Computed values

| crystal | space group | functional | remark | mixing energy relative to WMoGe4 and WMoSi4 in the P4/mmm structure [meV/atom] |
|---|---|---|---|---|
| W2Mo2SiGe7 | I4mm | LDA | doubtful: it includes the strain energy of another functional's geometry | 11.07 |